Simulation summary

SnMgSeTe (P-6m2) by DFT-LDA → D(E) averaged from about 0.2 eV below to about 0.2 eV above EF 0.544 states/eV per atom